Simulation summary

According to DFT (PBEsol), Al3 In1 N3 Sb1 (space group Cm, no. 8) has a mean distance d_avg of the 4 nearest atoms from the Sb site of 2.835 Å.

At the HSE06 hybrid DFT level, Al1 B2 In1 N4 (space group I4̄2m, no. 121) shows a K_0 of 253 GPa.